Calculated properties

Within a mean-field microkinetic model on rev-vdW-DF2 (worse than guessing on published processes), thermal ALD of Cu on Cu(111) from Cu(hfac)(cod), then chd (doses: 10 Pa for 2 s then 100 Pa for 10 s, with 5 s purges, chd: 1,3-cyclohexadiene, cod: 1,5-cyclooctadiene, hfac: hexafluoroacetylacetonate) (remark: this model missed its lab check; the precursor already loosens a ligand as it lands; the model has no sink for the precursor's carbon, so any that stays limits growth; no sign that the precursor is stable; the precursor may go on decomposing, so the real window may end far lower; the film may be impure) is found to have a highest temperature of the ALD window, scanned from 50 to 400 °C of 400 °C.
Within a mean-field microkinetic model on rev-vdW-DF2 (worse than guessing on published processes), thermal ALD of Mo on Mo(111) from MoCp(CO)2(NO), then O3, then H2 (doses: 10 Pa for 2 s then 100 Pa for 10 s then 100 Pa for 10 s, with 5 s purges) (remark: this model missed its lab check; the precursor already loosens a ligand as it lands; the model has no sink for the precursor's carbon, so any that stays limits growth; no sign that the precursor is stable; saturation is unsure, as dense layers rebuild the surface; rests on which adsorbates are assumed to crowd each other; the precursor may go on decomposing, so the real window may end far lower; the film may be impure; by-products leave only because the model's crowding weakens their binding) is found to have a highest temperature of the ALD window, scanned from 50 to 400 °C of 400 °C.